DFT results

At the HSE06 level, migration of the Ga interstitial in tetragonal SrTiO3 (charge state +3) (remark: this method missed its lab check) shows a migration barrier (in all three dimensions) of 0.40 eV. According to r2SCAN, migration of the Mn interstitial in β-Si3N4 (charge state +2, unpaired electrons: 5) has a migration barrier (along [0 0 1]) of 0.02 eV. At the RPA+ on r2SCAN's orbitals level, migration of the O vacancy in anatase TiO2 (charge state +2) (remark: not checked against measurements) shows a migration barrier (one hop, over the second shortest distance, 2.79 Å) of 1.28 eV. According to r2SCAN, Cl migration by the vacancy mechanism in GeO2 (P3121) (α-quartz, on O's site, paired with a vacancy of O, charge +3) (remark: The guest and the vacancy have formal charges of one sign, so they may repel, and be kept together only by the definition) has a migration barrier (along [0 0 1]) of 2.59 eV, a top of the highest hop in which the guest moves of 1.43 eV and a upper bound on the migration barrier (in all three dimensions) of 2.83 eV. At the r2SCAN on a learned potential's paths level, migration of the Zn interstitial in wurtzite ZnSe (ion charge: 2, path: the easiest) shows a migration barrier of 0.12 eV. At the CCSD(T) embedded in RPA+ level, Mg migration by the interstitial mechanism in SiC (3C, charge +2) (remark: this method missed its lab check) shows a migration barrier (in all three dimensions) of 2.65 eV. According to HSE06 on a learned potential's paths, Si migration by the interstitial mechanism in beta-MoSi2 (P6222) (path: the easiest) has a migration barrier of 0.79 eV. According to CCSD(T) embedded in RPA+, migration of the S interstitial in zinc-blende BN (charge state +2, unpaired electrons: 2) (remark: If the spin changes on the way, to 0 unpaired electrons, the barrier in r2SCAN could be as low as 4.10 eV; If the spin changes on the way, to 0 unpaired electrons, the barrier in HSE06 could be as low as 4.08 eV; The program warned of lost_moment; The program warned of embedding_orbital_count_uncertain and lost_moment; this method missed its lab check) has a migration barrier (in all three dimensions) of 4.85 eV. At the r2SCAN level, migration of the O interstitial in fluorite-type CaF2 (charge state 0) (remark: this method missed its lab check) shows a migration barrier (in all three dimensions) of 0.35 eV. At the HSE06 level, Br migration by the interstitial mechanism in In2O3 (bixbyite, charge +1) (remark: this method missed its lab check) shows a migration barrier (in all three dimensions) of 1.20 eV. At the r2SCAN on a learned potential's paths level, migration of the Sn interstitial in Ba2Sn (Fm-3m) (path: the easiest) shows a migration barrier of 0.75 eV. At the r2SCAN level, Ge migration by the interstitial mechanism in InP (zinc-blende, charge +2) shows a migration barrier (in all three dimensions) of 1.29 eV. According to RPA+ on HSE06's orbitals, migration of the Co interstitial in bixbyite Y2O3 (charge state +1, unpaired electrons: 2) (remark: this method missed its lab check) has a migration barrier (in all three dimensions) of 1.11 eV. At the r2SCAN on a learned potential's paths level, migration of the O vacancy in Lu2O3 (Ia-3) (ion charge: -2, path: the easiest) shows a migration barrier of 1.06 eV. According to r2SCAN, N migration by the interstitial mechanism in HfZrO4 (Pc) (ordered ferroelectric, charge +3) has a migration barrier (along [1 -1 0]) of 0.94 eV, a upper bound on the migration barrier (within the (0 0 1) plane) of 1.01 eV and a upper bound on the migration barrier (in all three dimensions) of 1.07 eV. According to RPA+ on r2SCAN's orbitals, B migration by the interstitial mechanism in GaAs (zinc-blende, charge -1) has a migration barrier (in all three dimensions) of 0.85 eV.